We ran HSE06 on Ti2Fe3P2 [R3m, rhombohedral] and found that its minimum optical phonon frequency ω_min at the Γ point (imaginary modes negative) is 209.1 cm^-1.
We ran PBEsol on Mg5TiAl2 [C222, orthorhombic] and found that its mean atomic volume is 19.5 Å³/atom.
We ran DD-RSH-CAM on NaLi2AcP2 [P-3m1, trigonal] and found that its calculated E_g is 1.55 eV.
When Ti2NbZn3 [P4/mmm] is calculated with PBEsol, the ρ(300 K) is 22.7 μΩ·cm.
We ran PBEsol+U on VRuIr2O8 [Immm, orthorhombic] (remark: doubtful: the run may have ended in a false, metastable or unconverged electronic or spin state) and found that its net magnetization is 0.01 μB/atom.
When ordered ZrS0.25Se1.75 [P3m1, trigonal] is calculated with HSE06+D3(BJ), the calculated smallest direct gap is 1.720 eV.
When SrVAsO6 [P312] is calculated with r²SCAN, the E_f is -2.32 eV/atom.
When KNa2P [Fm-3m, cubic] is calculated with PBEsol+D3, the mean atomic volume is 22.0 Å³/atom.
When CH4 [C2/c] (at 8 GPa) is calculated with LDA, the minimum optical phonon frequency ω_min at the Γ point (imaginary modes negative) is 145.5 cm^-1.
When Ag2RaSiS4 [I-42m, tetragonal] is calculated with PBEsol, the hole eff. mass (directional harmonic avg.) is 0.537 m_0, the arithmetic mean of the Voigt and Reuss shear moduli is 16.12 GPa, the isotropic Young's modulus in the Voigt–Reuss–Hill (VRH) scheme is 44.16 GPa, the elastic tensor component C11 is 85.07 GPa and the elastic tensor component C12 is 72.34 GPa.
When AgHg2GaTe4 [I-42m, tetragonal] (-2.4% biaxial strain in the (001) plane) is calculated with PET-OMAD-S+D3(BJ) (machine-learned potential), the mean atomic volume is 30.6 Å³/atom.
We ran r²SCAN on CaNiAg [Imma, orthorhombic] and found that its mean atomic volume is 18.3 Å³/atom.